Simulation summary

formula & case & method & remark & imaginary frequency ν_i of the reaction-coordinate mode (fixed membrane) [cm-1] \\
\hline
one He atom on substrate-free graphene with a hexagonal six-vacancy cluster and O_C substitutions at its 6 rim sites & at the transition state for passing through & r2SCAN+rVV10 & within the noise & 67 \\
one Ne atom on free-standing pristine monolayer 1H-WSe2 & at the transition state for passing through & r2SCAN+rVV10 & within the noise & 40 \\
pristine free-standing hexagonal SiO2 bilayer with one Ar atom on it & at the transition state for passing through & r2SCAN+rVV10 & within the noise & 90 \\
individual O2 molecule on an unsupported graphene monolayer containing a single-ring six-vacancy cluster with 6 O_C substitutions on its rim & at the transition state for passing through & r2SCAN+rVV10 & within the noise & 18 \\